{"formula": "MoTi2", "sg": "C2/m", "xc": "r2SCAN meta-GGA", "plasma frequency [eV]": 4.41, "RMS Fermi velocity [×10⁵ m/s]": 3.16, "ρ0λ product [×10⁻¹⁶ Ω m²]": 8.52, "minimum plasma energy ħω_p [eV]": 3.49, "Drude plasma energy (maximum over directions) [eV]": 4.86, "ρλ along the most favorable axis [×10⁻¹⁶ Ω m²]": 6.94}